Simulation summary

| Compound | System | Theory | Remark | Result |
|---|---|---|---|---|
| MoCpCl2 adsorbed on Mo(110) | - | rev-vdW-DF2 | some starts fell apart, so it may be short-lived | shortest Mo(adsorbate)–Mo(surface) bond length 2.64 angstrom; d(Cl_ads–Mo_surf), shortest 2.58 angstrom; longest Mo-C bond length in the adsorbate 2.36 angstrom; maximum C–C bond distance in the adsorbate 1.44 angstrom; longest Mo-Cl bond length in the adsorbate 2.86 angstrom |
| amorphous InGaZnO₄ with 6.9×10¹⁴ OH/cm² | reaction [C6H6N]* + MoO2Cl2 → Cl* + [C6H6N]MoO2Cl at a full inhibitor layer of aniline (bound by aniline + OH* → C6H6N* + H2O; 4.3 per nm²), less one molecule per cell,, at a gas pressure of 10 Pa, in a 1.16 nm² simulation cell | transition-state theory on HSE06-D3(BJ)//r2SCAN+rVV10 | not checked against measurements; an unconfirmed saddle; in the adsorbed product the ligand only bridges to the surface; one patch of a glass that a learned potential made; the slab has a lower form; with estimated vibrations | decadic logarithm of the reverse reaction rate constant, k in s⁻¹, at 400 °C 10.7 |
| amorphous Al₂O₃ with 7.2×10¹⁴ OH/cm² | reaction O-H* + Mo(NtBu)2(NMe2)2 → O-Mo(NtBu)2(NMe2)* + HNMe2 (Mo(NtBu)2(NMe2)2 = bis(tert-butylimido)bis(dimethylamido)molybdenum) at a full inhibitor layer of bis(dimethylamino)dimethylsilane (bound by SiMe2(NMe2)2 + H* → SiC4H12N* + C2H7N; 1.8 per nm²), less one molecule per cell,, at a gas pressure of 10 Pa, in a 1.11 nm² simulation cell | transition-state theory on r2SCAN+rVV10 | not checked against measurements; from a constrained structure, not a true saddle; one patch of a glass that a learned potential made; the slab has a lower form; the top may be a constrained point on the way into the layer; with estimated vibrations | decadic logarithm of the reverse reaction rate constant, k in s⁻¹, at 250 °C 7.3; log10 of the reactive sticking coefficient at 250 °C -3.3 |
| reaction Cu(P(CH3)3)(acac)* → Cu(P(CH3)3)* + acac* on Cu(111) | acac: acetylacetonate | rev-vdW-DF2 | this method puts whole depositions too far uphill | ΔE_rxn (species adsorbed separately) 0.33 eV |
| carbon interstitial in the subsurface region of Rh(110) | most stable subsurface site at depths of 2.15 to 4.3 Å, 1.6 C per nm² | RPBE on rescaled rev-vdW-DF2 geometries | the same calculation in rev-vdW-DF2 missed its lab check on pure metals | absorption energy (μ_C = E(CH₄) − 2 E(H₂), gas-phase references, exothermic negative) 2.36 eV; relative energy vs. surface C 0.90 eV |
| gaseous Se(NEtMe)(OH)⁺ | doublet, cation of: (ethylmethylamido)(hydroxo)selenium | ωB97X-D3(BJ) | the ion is at best metastable | net Hirshfeld charge on the Se atom 0.51 e; NMeEt ligand charge (Hirshfeld) 0.46 e; Hirshfeld charge on the OH ligand 0.03 e; Hirshfeld spin population ρ_spin(Se) 0.40; NEtMe spin population (Hirshfeld) 0.56; Hirshfeld spin population of the OH ligand 0.04 |
| Si vacancy with added 3 H near the interface of SiO2 on Si(001) (model 3) | distance from interface 1 into the Si: 3.4 Å | HSE | one site in one model; a nearby site is lower; a lower state of another sort isn't counted; includes a wider rearrangement of the stack; not checked against measurements | binding energy against dissociation into 3 free H atoms (positive = bound), with charge 0 conserved 8.68 eV; binding energy (positive if bound) relative to 3 free H atoms (Fermi level at the VBM of Si) 8.73 eV; binding energy (positive if bound) relative to 3 free H atoms (Fermi level at mid-gap of Si) 8.68 eV |
| gaseous TaF3Cl | name: chlorotrifluorotantalum | ωB97M-V//ωB97X-D3(BJ) | - | Ta 5d contribution to the orbital from which the electron is removed in vertical ionisation 63 %; Ta 6s contribution to the orbital from which the electron is removed in vertical ionisation 16 %; F 2p contribution to the orbital from which the electron is removed in vertical ionisation 10 %; Cl 3p contribution to the orbital from which the electron is removed in vertical ionisation 6 %; proportion of the orbital losing an electron on vertical ionization that is not described by the free atoms' occupied shells 5 %; √⟨r²⟩ of the orbital emptied upon vertical ionization 1.5 angstrom |